{"formula": "CsScS4H4", "sg": "#82", "xc": "r2SCAN+rVV10", "formation energy [eV atom⁻¹]": -0.85}
{"formula": "CsCdH3", "sg": "Pnma", "xc": "r2SCAN", "mass per unit volume [g/cm³]": 3.68, "cohesive energy [eV atom⁻¹]": 1.90}